* BiRh4Mg5 [P4/mmm], Fe(Rh) (14-fold site), 1 in every 16 substituted: r2SCAN unit cell dimension a 3.201 angstrom, cell parameter along the c axis 16.55 angstrom, mean dopant–neighbour distance over the 14 closest atoms 2.917 angstrom, volume change per atom 0.503 %
* face-centered cubic iridium, Co(Ir), dopant: Co, 12.5%: PBEsol unit cell dimension a 3.794 angstrom, mean dopant–neighbour distance over the 12 closest atoms 2.683 angstrom, volume change per atom -2.805 %